Ac1 Nb1 O4 (I4_1/a) by DD-r2SCANH with spin-orbit coupling -> calculated band gap 7.11 eV